Task: estimate the r²SCAN result for a C_O center in HfO2 [No. 29] (net charge +2, oxygen site of coordination number 4, defect symmetry C1).
Answer: mean separation of the defect's carbon atom from 2 neighbouring oxygen atoms 1.498 Å and total spin magnetic moment 0 μ_B